First-principles data

- OZn, complex formed by a substitutional silver impurity at the zinc site and a substitutional nitrogen impurity at the oxygen site, charge state 0, total spin 1, approximate point group C1: DD-PBE0 on HSE06 geometries (remark: the ground state is unsure) spin population summed over all Ag atoms 0.44 electrons, spin population summed over all N atoms 1.02 electrons, spin population summed over all O atoms 0.42 electrons, spin population summed over all Zn atoms 0.12 electrons